delta′-LiAl3 (Pm-3m) by HSEsol => E_form -0.10 eV per atom